Simulation summary

compound, system, functional, remark, result
amorphous TiO2 with 4.1 OH/nm², "reaction OH* + BuSH → SBu* + H2O (BuSH = butanethiol), A = 1.46 nm² per cell", rev-vdW-DF2//r²SCAN+rVV10, not checked against measurements; one patch of a glass that a learned potential made, reaction energy from the separated reactants to the adsorbed products -0.65 eV; reaction energy between isolated reactants and isolated products 0.00 eV; E_des of the gaseous product 0.65 eV
"loss of one H atom from adsorbed CH2CH2CHC to the Ir(211) surface, leaving CHCH2CHC* and H*", -, RPBE//rev-vdW-DF2, not checked against measurements, reaction energy with each species adsorbed separately -0.23 eV
amorphous SiO2 with 4.1 OH per nm², "reaction O-[C4H12NSi]* + Ta(NMe2)5 → O-Ta(NMe2)4* + [C4H12NSi]NMe2 (Ta(NMe2)5 = pentakis(dimethylamido)tantalum) at a full inhibitor layer of bis(dimethylamino)dimethylsilane (bound by SiMe2(NMe2)2 + H* → SiC4H12N* + C2H7N; 2.1 per nm²), less one molecule per cell,, 1.45 nm² cell", rev-vdW-DF2//r²SCAN+rVV10, not checked against measurements; one patch of a glass that a learned potential made; the reference layer relaxed to a lower form; the slab has a lower form, reaction energy from the separated reactants to the adsorbed products 0.38 eV; reaction energy between isolated reactants and isolated products 0.04 eV
Al(C2H5)I* → Al(C2H5)* + I* on Al/Sc-terminated Al3Sc(111), -, optB88-vdW//rev-vdW-DF2, this method puts whole depositions too far uphill, reaction energy with each species adsorbed separately -0.10 eV
"loss of one H atom from adsorbed CHCCCH to the Mo(110) surface, leaving CHCCC* and H*", -, RPBE//rev-vdW-DF2, not checked against measurements, reaction energy with each species adsorbed separately -0.14 eV
the reaction AlH(CH3)2Cl* + RuCl3* → Ru(CH3)Cl3* + AlH(CH3)Cl* on Al-terminated RuAl(100), -, rev-vdW-DF2, this method puts whole depositions too far uphill; a bond is so stretched that an adsorbate may be little more than its pieces, reaction energy with each species adsorbed separately -0.30 eV
SiI3CH2CHCH2* → SiI2CH2CHCH2* + I* on Co/Si-terminated CoSi(100), -, rev-vdW-DF2, not checked against measurements; a pose with a barely broken bond is lower, reaction energy with each species adsorbed separately -1.48 eV
Ti(NH)Br3* → Ti(NH)Br2* + Br* on N/Ti-terminated TiN(100), -, RPBE//rev-vdW-DF2, this method puts whole depositions too far uphill, reaction energy with each species adsorbed separately 0.19 eV
amorphous Si44N62H26 (a model of SiN:H at 20 at.% H concentration), "reaction Si-H + H2O → Si-OH + H2 of one molecule with one Si-H bond, 3-bond average, typical sites", rev-vdW-DF2 on r²SCAN+rVV10 geometries, the same calculation in r2SCAN+rVV10 missed its lab check on reaction energies; the glass is a bond-switching model, "reaction energy E_rxn (w.r.t. the isolated molecule and bare glass, by-product outgassed, negative if downhill) -1.01 eV"
clean Ru(0001), "reaction RuO4 → RuO3* + O* at a full inhibitor layer of acetylacetone (enol) (bound by Hacac → C5H7O2* + ½ H2; 2.5 per nm²), less one molecule per cell,, A = 1.57 nm² per cell", r²SCAN+rVV10, not checked against measurements; other bonds change too, reaction energy from the separated reactants to the adsorbed products -6.22 eV
Si3N4 in the amorphous state, "reaction Si-N + HCl → Si-Cl + H-N of one molecule with one Si-N bond, minimum over the sampled bonds of this type", rev-vdW-DF2 on r²SCAN+rVV10 geometries, the same calculation in r2SCAN+rVV10 missed its lab check on reaction energies; a learned potential made the glass; the attacked bond doesn't fully break, reaction energy relative to the gas-phase molecule and the pristine glass (negative = exothermic) -0.08 eV
"loss of one H atom from adsorbed BH3 to the W(110) surface, leaving BH2* and H*", -, optB88-vdW//rev-vdW-DF2, not checked against measurements, reaction energy with each species adsorbed separately -0.18 eV
SiH2Br2* → SiHBr2* + H* on the Si-terminated NbSi2(10-12) surface, -, RPBE//rev-vdW-DF2, not checked against measurements, reaction energy with each species adsorbed separately -0.41 eV
SiHF3(ads) → SiHF2(ads) + F(ads) on hexagonal MoSi2(10-11) (Si termination), -, optB88-vdW//rev-vdW-DF2, not checked against measurements; the surface itself rearranges; a pose with a barely broken bond is lower, reaction energy with each species adsorbed separately -0.01 eV
"loss of one H atom from adsorbed CH3CHCH to the Cu(111) surface, leaving CH3CCH* and H*", -, r²SCAN+rVV10//rev-vdW-DF2, not checked against measurements, reaction energy with each species adsorbed separately -0.09 eV
reaction Ti(CH3NCH2)(N(CH3)2)Cl2* → Ti(N(CH3)2)Cl2* + CH3NCH2* on Al-terminated Al3Ti(110), -, rev-vdW-DF2, this method puts whole depositions too far uphill, reaction energy with each species adsorbed separately 0.21 eV
"amorphous Si40C44H60 (SiC:H, [H] = 42 at.%)", "reaction Si-H + NH3 → Si-NH2 + H2 of one molecule with one Si-H bond, at one 1.49 Å bond picked as typical, with the attacked Si bonded to 1 H, 2 C and 1 Si, and the leaving H to 1 Si", PBE0-D3(BJ) on r²SCAN+rVV10 geometries, the same calculation in r2SCAN+rVV10 missed its lab check on reaction energies; the glass is a bond-switching model, "reaction energy E_rxn (w.r.t. the isolated molecule and bare glass, by-product outgassed, negative if downhill) -0.16 eV"
amorphous HfO2 with 6.7 OH/nm², "reaction O-H* + Hf(NMe2)4 → O-Hf(NMe2)3* + HNMe2 (Hf(NMe2)4 = tetrakis(dimethylamido)hafnium) at a full inhibitor layer of bis(dimethylamino)dimethylsilane (bound by SiMe2(NMe2)2 + H* → SiC4H12N* + C2H7N; 1.7 per nm²), A = 1.19 nm² per cell", ωB97M-V//r²SCAN+rVV10, not checked against measurements; includes a rearrangement of the surface; one patch of a glass that a learned potential made, reaction energy from the separated reactants to the adsorbed products -1.55 eV; reaction energy between isolated reactants and isolated products -0.76 eV
splitting of chemisorbed SiBr4 into adsorbed SiBr3 and a bromine adatom on Si-terminated C54-type TiSi2(111), -, rev-vdW-DF2, not checked against measurements, reaction energy with each species adsorbed separately -1.08 eV
AlN(0001) surface terminated by NH2 on three quarters of the top Al and by NH3 on the remaining quarter, "reaction NH2* + AcOH → OAc* + NH3 (AcOH = acetic acid), A = 1.00 nm² per cell", ωB97M-V//r²SCAN+rVV10, not checked against measurements; the polar slab has an unscreened field, reaction energy from the separated reactants to the adsorbed products -0.96 eV; reaction energy between isolated reactants and isolated products -0.67 eV; E_des of the gaseous product 0.29 eV
the reaction Si3H8* → SiH3SiHSiH3* + H* on Ni-terminated δ-Ni2Si(100) (axes b < a < c), -, rev-vdW-DF2, not checked against measurements; an adsorbate has partly split; a bond is so stretched that an adsorbate may be little more than its pieces, reaction energy with each species adsorbed separately -0.78 eV
fluorosilicate glass (SiOF) with 7% F (modelled as Si36F8O68), "reaction Si-F + HBr → Si-Br + HF of one molecule with one Si-F bond, at one 1.58 Å bond picked as typical, with the attacked Si bonded to F at 1.58, O at 1.60, O at 1.60 and O at 1.63 Å, and the leaving F to 1 Si", rev-vdW-DF2 on r²SCAN+rVV10 geometries, the same calculation in r2SCAN+rVV10 missed its lab check on reaction energies; the glass is a bond-switching model, "reaction energy E_rxn (w.r.t. the isolated molecule and bare glass, by-product outgassed, negative if downhill) 0.72 eV"
"Si(111), with one H on each top Si atom", "etch step (*Si)SiHCl2 → *SiH + SiCl2(g) (SiCl2 leaving), 1.15 nm² cell", HSE06-D3(BJ)//r²SCAN+rVV10 with a CCSD(T) cluster correction, not checked against measurements, "reaction energy (to the adsorbed products, before desorption) 1.62 eV"
reaction chain-C6* → CCCCC* + C* on Si-terminated PtSi(011) (axes b < a < c), chain-C6: a chain of bare carbon atoms, r²SCAN+rVV10//rev-vdW-DF2, not checked against measurements, reaction energy with each species adsorbed separately 1.51 eV
surface decomposition of CH3NH2* to CH2NH2* + H* on the Si termination of tetragonal-phase WSi2(112), -, optB88-vdW//rev-vdW-DF2, not checked against measurements, reaction energy with each species adsorbed separately -0.05 eV
La2Si2O7 in the amorphous state, "reaction Si-O + H2O → Si-OH + H-O of one molecule with one Si-O bond, single site chosen for a low-energy product: bond length 1.62 Å, Si under attack bound to 4 O, departing O bound to 1 Si and 2 La with angles of 100° and 145° to that bond", r²SCAN on r²SCAN+rVV10 geometries, the same calculation in r2SCAN+rVV10 missed its lab check on reaction energies; a learned potential made the glass; other bonds change too; the search is unsure in glasses with a metal, reaction energy relative to the gas-phase molecule and the pristine glass (negative = exothermic) -1.13 eV
SiF2* → SiF* + F* on Ni/Si-terminated NiSi(111), -, rev-vdW-DF2, not checked against measurements, reaction energy with each species adsorbed separately -0.63 eV
SiH2CH3* dissociation to CH3* + SiH2* on Mo5Si3(110)-Si, -, rev-vdW-DF2, not checked against measurements, reaction energy with each species adsorbed separately 0.48 eV
the reaction CF3CHO* → CF3CO* + H* on Rh(111), -, r²SCAN+rVV10//rev-vdW-DF2, not checked against measurements; the slab's lower magnetic state isn't used, reaction energy with each species adsorbed separately -0.49 eV
clean InN(10-10), "reaction Sc (adatom) + In (top layer) → Sc (top layer) + In (adatom) (an adatom's exchange into the top layer), 1.61 nm² cell", HSE06-D3(BJ)//r²SCAN+rVV10, not checked against measurements; its electronic state is in doubt, reaction energy (negative = exothermic) -1.80 eV
"clean strained-Si (001) surface (2×1, +3.0% in-plane strain)", "reaction 2 P (top layer) → P2(g) + a dimer vacancy (desorption of a group V dimer) at the two atoms of one dimer (bare P and bare P), A = 2.51 nm² per surface cell", r²SCAN+rVV10, not checked against measurements, reaction energy ΔEr to the isolated products 5.08 eV
clean (110) surface of GaP, "reaction Si (adatom) + Ga (top layer) → Si (top layer) + Ga (adatom) (an adatom's exchange into the top layer), A = 1.25 nm² per surface cell", RPBE//r²SCAN+rVV10, not checked against measurements, reaction energy (negative = exothermic) -1.17 eV